Calculated properties

intermetallic V3W5 (110) (space group P4/mmm, No. 123), 8.7 Å film; DFT-HSE06; work function 4.89 eV
Hf3ZrSeTe7 (space group Cm, No. 8), nanosheet, 1 layer; r2SCAN+rVV10; work function 4.85 eV
calcium cobalt antimonide (CaCoSb2) (space group P4/nmm, No. 129), (101) surface, 7.8 Å film; DFT-r2SCAN; work function 4.49 eV
ScHfAu4 (space group C2/m), (010) surface, 8.8 Å film; DFT-r2SCAN; work function 4.09 eV
manganese aluminum silicide (MnAlSi) (space group P4/nmm, No. 129), (100) surface, 9.5 Å film; DFT-PBEsol; work function 4.63 eV
Nb2CSSe (space group P3m1, No. 156), nanosheet, 2 layers; HSE06+D3(BJ) (remark: doubtful); work function 5.10 eV
manganese germanide (MnGe2) (space group I4/mcm, No. 140), (100) surface, 11.7 Å film; DFT-r2SCAN; work function 4.63 eV
Ba3Zn2Ge4 (space group C2/m), (001) surface, 8.9 Å film; DFT-HSE06; work function 3.36 eV
intermetallic PtNi3 (100) (space group I4/mmm, No. 139), 9.0 Å film; DFT-r2SCAN; work function 5.08 eV
intermetallic Nb3W (0001) (space group R-3m, No. 166), 3.7 Å film; DFT-PBEsol; work function 3.84 eV
intermetallic Ag2Cu7 (110) (space group Immm, No. 71), 8.4 Å film; DFT (LDA); work function 5.04 eV
intermetallic MnAu2Zn (110) (space group Fm-3m, No. 225), 8.9 Å film; DFT-PBEsol; work function 4.65 eV